First-principles data

| Crystal | Symmetry | System | Method | Remark | Result |
|---|---|---|---|---|---|
| thiophene adsorbed on TiN(111), with a full layer of O in the places of the next N | - | coverage 1.08 per nm², intact | r2SCAN+rVV10 | an idealized termination | shortest adsorbate-surface S(ads)···Ti(surf) contact (non-bonded) 3.99 Å |
| aqueous cleavage of the Sn-O bond of Sn(CH3)(OH)2-OSn(OH)2CH3 (a cluster model of a tin-oxo resist) by oxalic acid | - | 1 M etchant, 3 more waters treated explicitly, bond from the metal to the incoming group forms first | PBE0-D3(BJ)/SMD//B3LYP-D4 | this method missed its lab check; no saddle was found, so a constrained structure stands in for it; includes the metal's uptake of water; the metal may hold too few waters; forms with a further bridge, which can be much lower, were left out | free energy of the Sn–O bond-forming transition state TS1 relative to the isolated reactants at 25 °C -12.6 kJ/mol |
| bilayer SnSe<sub>2</sub> in antiparallel alignment as it slides from the AbC AcB to the AbC BaC configuration | - | ε<sub>biaxial</sub> = -2%, registry given bottom first, anions in caps | r2SCAN+rVV10 | not checked against measurements | formation energy of a shear domain wall within the FK model 0.741 eV/nm; tensile-type domain boundary energy (Frenkel-Kontorova) 1.226 eV/nm; tensile soliton width (Frenkel-Kontorova model) 6.59 nm |
| amorphous SiO<sub>2</sub> with 4.1 OH/nm² | - | Mo(CO)6 adsorbed on a full inhibitor layer of CF3COOH (bound by CF3COOH + OH* → C2O2F3* + H2O; 3.4 per nm²), less one molecule per cell,, 1.45 nm² surface unit cell, gas-phase pressure of 10 Pa | transition-state theory on HSE06-D3(BJ)//r2SCAN+rVV10 | not checked against measurements; one patch of a glass that a learned potential made; the slab has a lower form; with estimated vibrations | common logarithm of the fraction of sites occupied by the intact molecule at equilibrium at 250 °C, disregarding reactions -7.4 |
| tetragonal PbTi<sub>0.583</sub>Zr<sub>0.417</sub>O<sub>3</sub> with a 180° domain wall parallel to (100) | - | random solid solution, one 180-site model | r2SCAN+rVV10 | not checked against measurements; the path didn't fully converge | mean energy barrier for one-step propagation of a planar domain wall 43 mJ/m² |
| freestanding (112)-oriented tetragonal ZrO<sub>2</sub> (P42/nmc) thin film with a thickness of 8 cation layers | - | top and bottom surfaces each with 3 HCl added per 37 Å², Miller indices of the 3.6 × 3.6 × 5.2 Å cell | r2SCAN+rVV10 | not checked against measurements | E<sub>rel</sub> of the parent crystal (reference: bulk monoclinic P21/c) 60.9 meV per cation |
| amorphous Al2O3 with 7.2 F per nm² | - | reaction Al* + 3 F* + 3 SiH4(g) → Al vacancy + AlH3(g) + 3 SiH3F(g) at a top Al atom (originally bonded to 2 O and 2 F), 1.11 nm² cell | r2SCAN+rVV10 | this method missed its lab check on which materials etch; one patch of a glass that a learned potential made; the surface is metastable, as it has a lower form | net reaction energy per atom removed 5.20 eV |
| NH<sub>2</sub>CH<sub>2</sub>CH<sub>2</sub>NH⁻ + H dissociation channel of electron attachment to an isolated H<sub>2</sub>NCH<sub>2</sub>CH<sub>2</sub>NH<sub>2</sub> molecule | - | parent molecule: ethylenediamine | r2SCAN-D4//ωB97X-D3(BJ) | not checked against measurements | 0 K thermochemical limit for the reaction 3.29 eV |
| gas-phase formation of MoHBr<sub>3</sub> and Al(CH<sub>3</sub>)<sub>2</sub>Br from MoBr<sub>4</sub> and AlH(CH<sub>3</sub>)<sub>2</sub> via ligand exchange | - | - | CCSD(T)//ωB97X-D3(BJ) | not checked against measurements | Δ<sub>r</sub>H(298 K) -55.1 kJ/mol |
| rutile TiO<sub>2</sub>–SiO<sub>2</sub> with (100) superlattice ordering | - | 2 and 1 cation planes in turn, stress-free, space group Pnnm, the ideal rutile cell's axes | LDA | not checked against measurements | lattice constant a 4.453 Å; b-axis lattice constant 4.436 Å; unit-cell edge length c 2.830 Å; cell volume divided by the number of formula units 27.95 Å3 |
| third transition state in the aqueous cleavage of the Hf-O bond of Hf(OH)3-OZr(OH)3 (a cluster model of doped or mixed HfO2) by HF2⁻ | - | 3 further explicit waters, etchant at 1 mol/L, a path on which the metal first binds the new group; at this point: 2 H transfers | B3LYP-D4/C-PCM | - | distance between the central Hf and the leaving O 2.137 Å; absolute value of the imaginary frequency 856 1/cm |
| Sn<sub>5</sub>Ir<sub>6</sub>B<sub>2</sub> | P-62m | structure optimized with r2SCAN | HSE06 | - | average carrier speed at the Fermi level 7.10 ×10⁵ m/s |
| reduced-density amorphous InGaZnO<sub>4</sub> (ρ = 4.75 g cm⁻³) | - | Ga atom (bonded to 4 O; 3.16 Å from the defect) at an O vacancy (charge +2; the missing O was bonded to 1 In and 2 Ga; nearest metals In at 2.0 Å, Ga at 2.7 Å, Ga at 3.0 Å, Ga at 3.2 Å and Ga at 3.7 Å) | r²SCAN | such values missed their lab check; a learned potential made the glass; includes a lasting rearrangement of the glass | ⁷¹Ga quadrupole coupling C_Q (eQV_zz/h) 22.0 MHz; quadrupolar asymmetry 0.88 |
| gas-phase dissociative ionization e⁻ + Ir(allyl)(CO) → Ir(CO)⁺ + allyl + 2 e⁻ | - | - | r2SCAN-D4//ωB97X-D3(BJ) | not checked against measurements | 0 K thermochemical limit for the reaction 11.61 eV |
| interstitial hydrogen in amorphous indium gallium zinc oxide (In:Ga:Zn = 2:1:3) | - | - | r2SCAN + transition-state theory | a learned potential made the glass; the activation energy is too high, to judge by measurements | σ(E<sub>a</sub>) of the defect diffusivity across samples, q = +1, T = 100–400 °C 0.12 eV |
| bare ruthenium(0001) | - | MoCl5 adsorbed on a full inhibitor layer of acetic acid (bound by AcOH → C2H3O2* + ½ H2; 7.6 per nm²), supercell area of 1.57 nm² | transition-state theory on optB88-vdW//r2SCAN+rVV10 | not checked against measurements; each molecule is taken to wait as the bound ion; the adsorbed precursor is ionized, so this holds only at about one per cell; with estimated vibrations | E<sub>a</sub>(molecular desorption, 400 °C) in the Arrhenius rate law 1.41 eV; common logarithm of k<sub>des</sub> in s⁻¹ for the molecularly adsorbed species leaving intact at 250 °C 3.2; common logarithm of k<sub>des</sub> in s⁻¹ for the molecularly adsorbed species leaving intact at 400 °C 6.3; common logarithm of k<sub>des</sub> in s⁻¹ for the molecularly adsorbed species leaving intact at 550 °C 8.2 |
| B1-phase ZnO with Na occupying 4.17% and Sc occupying 4.17% of cation sites | - | zero pressure, one Zn<sub>44</sub>Na<sub>2</sub>Sc<sub>2</sub>O<sub>48</sub> SQS | r2SCAN+rVV10 | - | Zn effective coordination number 5.9; average length of bonds to Zn 2.128 Å; Sc effective coordination number 6.0; average length of bonds to Sc 2.113 Å; Na effective coordination number 6.0; average length of bonds to Na 2.261 Å |
| InMe3 adsorbed on bare θ-TaN(0001), ending in Ta | - | 1.12 intact molecules per nm² | rev-vdW-DF2 | the surface is metastable, as it has a lower form; at best metastable, as a reacted form is lower in r2SCAN+rVV10 | length of the shortest adsorbate-to-surface C-Ta bond 2.82 Å |
| gaseous RuO2H⁺ | - | triplet, rearranged, cation of: hydridodioxoruthenium | ωB97X-D3(BJ) | - | highest Hirshfeld-partitioned spin population at a single O center 0.41; Hirshfeld spin population on the H atom 0.01 |
| Sn-site vacancy in a freestanding monolayer of the 1T polytype of SnS<sub>2</sub> | - | - | HSE06 | the same atoms are lower as another defect; a charge is only barely stable; such values missed their lab check | acceptor ionization energy (-/0) 2.41 eV; charge-state transition level (-/0) under the CBM 0.11 eV; absolute (0/-1) transition level (vacuum level = 0) -5.03 eV |
| acetone adsorbed on bare Cu(111) | - | 1.14 intact molecules per nm² | rev-vdW-DF2 | the same calculation in r2SCAN+rVV10 missed its lab check | adsorption energy (negative if bound) -0.45 eV |
| the gas-phase dissociation Al(EtCp)Me⁺ → Al(EtCp) + CH3⁺ | - | - | ωB97M-V//ωB97X-D3(BJ) | not checked against measurements | D(0 K) 5.93 eV |
| pre-reaction complex of the gas-phase ligand exchange TaI<sub>5</sub> + AlH(CH<sub>3</sub>)<sub>2</sub> → TaHI<sub>4</sub> + Al(CH<sub>3</sub>)<sub>2</sub>I | - | singlet spin state | r2SCAN-D4//ωB97X-D3(BJ) | not checked against measurements | enthalpy at 298 K with respect to the infinitely separated reactants -28.9 kJ/mol |
| two-atom system of uncharged H and F in free space | - | for the lowest-energy unrestricted determinant found | scalar-relativistic r2SCAN | - | ⟨S²⟩ at 0.05 Å 0.00; ⟨S²⟩ at 0.07 Å 0.00; ⟨S²⟩ at 0.1 Å 0.00; ⟨S²⟩ at 0.125 Å 0.00; ⟨S²⟩ at 0.15 Å 0.00; ⟨S²⟩ at 0.2 Å 0.00 |
| β-Si<sub>3</sub>N<sub>4</sub>(0001) with 6.0 surface NH<sub>2</sub> and 6.0 surface NH species per square nanometre | - | reaction N-H* + SiH3(NSi2H6) → N-SiH3* + disilazane (first ligand exchange), surface supercell of 1.50 nm² | r2SCAN+rVV10 | - | interatomic distance of the newly created Si-N bond in the reaction product 1.71 Å |
| Pca2_1 Hf<sub>0.5</sub>Zr<sub>0.5</sub>O<sub>2</sub> (001) slab in vacuum (6 cation layers) | - | polar axis c, Hf and Zr in alternate planes, at -1.5% biaxial strain, with 1 × (OH⁻ added on the positive face and H⁺ added on the negative face) per 26 Å² cell | LDA on r2SCAN+rVV10 geometries | not checked against measurements | surface energy (mean of both faces, relative to the equally strained crystal and free H2O at 0 K) 1.3 J m⁻²; energy relative to the bulk monoclinic (P21/c) phase without strain and free H2O at 0 K 391.2 meV per cation; energy of the equally strained parent crystal relative to the unstrained bulk monoclinic (P21/c) phase 41.4 meV per cation |
| Rh(CH<sub>2</sub>CHCH<sub>2</sub>)<sub>3</sub> adsorbed on CH<sub>2</sub>CHCH<sub>2</sub>-precovered Rh(111) with 3.2 CH<sub>2</sub>CHCH<sub>2</sub> per nm² | - | A = 1.57 nm² | rev-vdW-DF2 | - | maximum Rh-C bond length within the adsorbate 2.24 Å; d<sub>max</sub>(C-C) within the adsorbate 1.42 Å |
| F occupying the oxygen site in amorphous 1:4:1 In-Ga-Zn oxide | - | n-type limit (E<sub>F</sub> at the CBM), ½F<sub>2</sub> and ½O<sub>2</sub> reservoirs, O site with pre-defect bonds Ga–O 1.85, 1.90, 2.13 Å and Zn–O 2.20 Å | HISS | a learned potential made the glass; not checked against measurements; one site in one model | formation energy of the defect in the +1 charge state -0.11 eV; formation energy of the defect in the -1 charge state 0.59 eV |
| a-InGaO (In:Ga = 1:1) | - | Ga atom (bonded to 4 O at 1.84 to 1.91 Å), no defects, quench #2 | LAK on r2SCAN geometries | such values missed their lab check; a learned potential made the glass | ⁷¹Ga quadrupole coupling C_Q (eQV_zz/h) 12.5 MHz |
| interstitial H near the interface of amorphous HfO2 on monolayer MoS2 | - | 4.3 Å into the amorphous HfO2 from interface 1, bonded to 1 Hf + 1 O at charge +1, bonded to 2 Hf at charge -1 | r2SCAN+rVV10 | one site in one model; a metastable level in HSE06; its depth differs with its charge; the same calculation in HSE06 missed its lab check | ε(0/-1) − E<sub>VBM</sub> (monolayer MoS<sub>2</sub>) 0.57 eV |
| zinc-blende AlAs | F-43m | Si migration by the vacancy mechanism, path: the lowest for long-range travel, on Al's site, paired with a vacancy of Al, charge -2 | HSE06 | not checked against measurements | lowest eigenvalue of the saddle-point elastic dipole tensor relative to the orientation-averaged ground state (positive for lattice expansion) -4.3 eV; middle principal value of the elastic dipole difference between the transition state and the orientational average of the ground state, positive for expansion -3.9 eV; ΔP<sub>max</sub>, largest principal elastic dipole of the transition state after subtracting the orientation-averaged ground-state dipole (positive for dilatation of the crystal) 3.9 eV |
| wurtzite-type Al<sub>0.67</sub>Sc<sub>0.33</sub>N(0001) capacitor with Rh-terminated RhAl(001) electrodes at zero bias | - | 8 cation planes thick, ordered alloy with zigzag chains of the rarer cation, CsCl-type RhAl strained to fit the film, abrupt single-domain model, planes counted from the interface that the polarization points away from | r2SCAN+rVV10 | not checked against measurements; the electrode is strained by up to 5.3% | LDOS at E<sub>F</sub> (cation plane 7) 0.019 per eV per cation; LDOS at E<sub>F</sub> (cation plane 8) 0.053 per eV per cation |